At the r²SCAN+rVV10 level, a gain peak (mostly the Ge-H stretch of GeH bonded to B, Ge and two Si) in the infrared difference spectrum (after less before, reacting groups only, field normal to the surface, 20 cm-1 line width) of the step BH3(g) + H* → BH2* + H2(g) (at a surface Ge atom next to Ge) on H-covered Si(001)-2×1 (2.4 nm² cell) (remark: not checked against measurements; this method's intensities are noisy on Si and Ge, and weak ones by twofold or more; the product may have lower forms) shows a per-cell gain in infrared absorption intensity, given as that of one equally tall line of 14 km/mol.